First-principles data

formula & symmetry & case & theory & remark & result \\
\hline
Pt3Si & Pnma & (021) surface & r²SCAN & - & work function 5.30 eV \\
ZrCu4Ag & F-43m & - & r²SCAN & - & density 9.03 g/cm³; energy above competing phases -23 meV/atom; cohesive energy 4.18 eV/atom; states at Fermi level 0.61 per eV per atom \\
orthorhombic AcMgGa$_{2}$ & Pnma & - & r²SCAN & - & bulk modulus 58 GPa \\
tetragonal AgCd$_{8}$Zn$_{23}$Te$_{32}$ & P$\bar{4}$2m & - & r2SCAN+rVV10 & - & net moment 0.00 μB per atom \\
PrTeSe2 & Cmcm & - & HSE06 & 4f levels left out & calculated band gap 0.00 eV \\
hexagonal YRu$_{2}$ & P6$_{3}$/mmc & - & PBEsol & - & bulk modulus 186 GPa \\
hexagonal VFeSi(140) & P$\bar{6}$2m & - & r²SCAN & - & work function 4.44 eV \\
monoclinic Cu$_{2}$ZnSnTe$_{2}$Se$_{2}$ & C2 & - & HSE06 & - & calculated band gap 0.73 eV \\